{"formula": "Zn2AgNiSr", "sg": "Cmcm", "xc": "HSE06", "V/N [Å^3/atom]": 20.4}